A Ga atom (bonded to 5 O at 1.87 to 2.08 Å) in amorphous mixed oxide of indium, gallium and zinc in the atomic proportions 2:2:1 (defect-free, melt-quenched sample 5) was studied in HSE06 on r2SCAN geometries (remark: such values missed their lab check; a learned potential made the glass), where its NQCC C_Q for Ga-71 equals -27.1 MHz.

A Ga atom (bonded to 4 O; 3.63 Å from the defect) at an O vacancy holding two H (charge +2; as one H on metal and a hydroxyl; the missing O was bonded to 1 Ga and 3 Zn; nearest metals Ga at 1.8 Å, Zn at 2.1 Å, Zn at 2.3 Å, Zn at 2.8 Å and Zn at 3.3 Å) in amorphous In-Ga-Zn oxide (In:Ga:Zn = 1:3:6) was studied in DFT (r2SCAN) (remark: such values missed their lab check; a learned potential made the glass; the structure isn't a minimum in HSE06), where its NQCC C_Q for Ga-71 equals 16.9 MHz and its quadrupolar asymmetry parameter ηQ equals 0.20.

Within LAK on r2SCAN geometries, a Ga atom (bonded to 4 O at 1.81 to 1.89 Å) in InGaZnO4 in a low-density amorphous state at 4.75 g/cm³ (defect-free, melt-quenched sample 1) (remark: such values missed their lab check; a learned potential made the glass) is found to have a NQCC C_Q for Ga-71 of -15.0 MHz.

Within LAK on r2SCAN geometries, a Ga atom (bonded to 4 O; 2.84 Å from the defect) at interstitial H (charge -1; as H on metal; nearest metals In at 1.8 Å, In at 2.0 Å, Ga at 2.8 Å, In at 3.0 Å and Ga at 3.7 Å) in indium gallium oxide (amorphous, 3 In per 1 Ga) (remark: such values missed their lab check; a learned potential made the glass; usually not the lowest form at this charge) is found to have a NQCC C_Q for Ga-71 of 17.6 MHz.

A Ga atom (bonded to 4 O at 1.81 to 1.88 Å) in amorphous mixed oxide of indium, gallium and zinc in the atomic proportions 5:1:6 (defect-free, melt-quenched sample 2) was studied in HSE06 on r2SCAN geometries (remark: such values missed their lab check; a learned potential made the glass), where its NQCC C_Q for Ga-71 equals -23.9 MHz.

A Ga atom (bonded to 4 O at 1.81 to 1.94 Å) in amorphous mixed oxide of indium, gallium and zinc in the atomic proportions 1:3:2 (defect-free, melt-quenched sample 4) was studied in r2SCAN with semicore states (remark: such values missed their lab check; a learned potential made the glass), where its NQCC C_Q for Ga-71 equals 29.5 MHz.

Within DFT (r2SCAN), a Ga atom (bonded to 4 O at 1.84 to 1.87 Å) in Ga2O3 in the amorphous phase (defect-free, melt-quenched sample 1) (remark: such values missed their lab check; a learned potential made the glass; the sign means little, as η is near 1) is found to have a NQCC C_Q for Ga-71 of 13.0 MHz and a quadrupolar asymmetry parameter ηQ of 0.93.

A Ga atom (bonded to 4 O; 3.84 Å from the defect) at an O vacancy holding one H (charge +1; as H on metal; the missing O was bonded to 1 Ga and 2 Zn; nearest metals Ga at 1.9 Å, Zn at 2.0 Å, Zn at 2.6 Å, Zn at 2.8 Å and Zn at 2.9 Å) in gallium zinc oxide (amorphous, 1 Ga per 5 Zn) was studied in LAK on r2SCAN geometries (remark: such values missed their lab check; a learned potential made the glass; includes a lasting rearrangement of the glass), where its NQCC C_Q for Ga-71 equals 10.1 MHz.

A Ga atom (bonded to 4 O; 2.80 Å from the defect) at an O vacancy holding two H (charge +2; as one H on metal and a hydroxyl; the missing O was bonded to 3 Ga; nearest metals Ga at 1.6 Å, Ga at 2.0 Å, Ga at 2.3 Å, Zn at 3.1 Å and Ga at 3.2 Å) in gallium zinc oxide (amorphous, 2 Ga per 1 Zn) was studied in LAK on r2SCAN geometries (remark: such values missed their lab check; a learned potential made the glass), where its NQCC C_Q for Ga-71 equals -9.6 MHz.

A Ga atom (bonded to 5 O; to 6 O without the defect; 3.89 Å from the defect) at an O vacancy (charge 0; the missing O was bonded to 2 In and 2 Ga; nearest metals In at 2.0 Å, In at 2.0 Å, Ga at 2.1 Å, Ga at 2.5 Å and Ga at 3.1 Å) in indium gallium oxide (amorphous, 1 In per 5 Ga) was studied in DFT (r2SCAN) (remark: such values missed their lab check; a learned potential made the glass), where its NQCC C_Q for Ga-71 equals 10.8 MHz and its quadrupolar asymmetry parameter ηQ equals 0.62.

Within HSE06 on r2SCAN geometries, a Ga atom (bonded to 4 O at 1.84 to 1.88 Å) in gallium zinc oxide (amorphous, 5 Ga per 1 Zn) (defect-free, melt-quenched sample 2) (remark: such values missed their lab check; a learned potential made the glass; the sign means little, as η is near 1) is found to have a NQCC C_Q for Ga-71 of 14.5 MHz.

A Ga atom (bonded to 4 O at 1.82 to 1.90 Å) in amorphous mixed oxide of indium, gallium and zinc in the atomic proportions 3:1:2 (defect-free, melt-quenched sample 2) was studied in DFT (r2SCAN) (remark: such values missed their lab check; a learned potential made the glass), where its NQCC C_Q for Ga-71 equals 10.1 MHz and its quadrupolar asymmetry parameter ηQ equals 0.70.